Calculated properties

When a Ta-for-Zr substitution next to a Si-for-Zr substitution in monoclinic ZrO$_2$ (charge 0, spin 1/2, about C1 symmetry, nucleus: Zr with 7 O at 2.04 to 2.28 Å, 3.47 Å from the atom with the most spin) is calculated with DD-PBE0 on HSE06 geometries (remark: not checked against measurements; this charge is never the stable one), the ⁹¹Zr nuclear quadrupole coupling constant (NQCC) is -18.4 MHz.